Relaxed structures from a DFT study of a free-standing 0.65 nm thick (110) film of Ru2Al3 (I4/mmm); 3 atomic layers

They can include metastable forms, forms that only their symmetry keeps from distorting, and reference structures, such as a clean host or a free molecule. Many lattices were held, and may come from another functional.

A film (9 Al and 6 Ru atoms), relaxed in PBEsol:
15
Lattice="4.3502 0 0 2.1751 7.1392 0 0 0 19.4" pbc="T T F"
Al 4.35 2.824 7.433
Al 2.175 4.316 7.433
Ru 2.175 1.482 7.597
Ru 4.35 5.657 7.597
Al 0 0 7.656
Al 2.175 0 9.7
Ru 4.35 1.573 9.7
Al 2.175 2.801 9.7
Al 4.35 4.338 9.7
Ru 2.175 5.566 9.7
Al 0 0 11.744
Ru 2.175 1.482 11.803
Ru 4.35 5.657 11.803
Al 4.35 2.824 11.967
Al 2.175 4.316 11.967

A film (9 Al and 6 Ru atoms), relaxed in r2SCAN:
15
Lattice="4.3502 0 0 2.1751 7.1392 0 0 0 19.4" pbc="T T F"
Al 4.35 2.828 7.443
Al 2.175 4.311 7.443
Ru 2.175 1.493 7.581
Ru 4.35 5.646 7.581
Al 0 0 7.656
Al 2.175 0 9.7
Ru 4.35 1.57 9.7
Al 2.175 2.794 9.7
Al 4.35 4.345 9.7
Ru 2.175 5.569 9.7
Al 0 0 11.744
Ru 2.175 1.493 11.819
Ru 4.35 5.646 11.819
Al 4.35 2.828 11.957
Al 2.175 4.311 11.957
